Calculated properties

HISS run on near-interface C_Si in SiO₂/4H-SiC (polar faces), 0.8 Å into the 4H-SiC from interface 1, the Si face, (0001), of 4H-SiC against SiO2, at a site bonded to 3 C + 1 O (remark: one site in one model; a metastable level in HSE06; not converged with the cell's size; the same calculation in HSE06 missed its lab check) finished: (-1/-2) charge transition level above the VBM of 4H-SiC = 3.49 eV